## the reaction Al(Me-amd)Cl* → AlCl* + Me-amd* on Al-terminated NiAl(100), Me-amd: N,N'-dimethylacetamidinate
rev-vdW-DF2 results
Al-N bond length in the transition state (breaking bond): 2.51 Å
magnitude of the imaginary frequency at the transition state in the rigid-slab approximation: 97 cm-1
net Bader charge of the adsorbate at the transition state: -1.32 e
ZPE correction to Ea,fwd: 0.01 eV